Simulation summary

ωB97M-V/SMD//B3LYP-D4 with no outer waters predicts that the aqueous [CrO2(OH)2] complex (tetrahedral shape, 2S + 1 = 1) has an intrinsic atomic orbital charge on Cr of 1.50 e, a mean intrinsic atomic orbital charge per hydroxide ligand of -0.29 e, a mean intrinsic atomic orbital charge per oxo ligand of -0.46 e and an intrinsic atomic orbital charge on the most positive H of 0.434 e.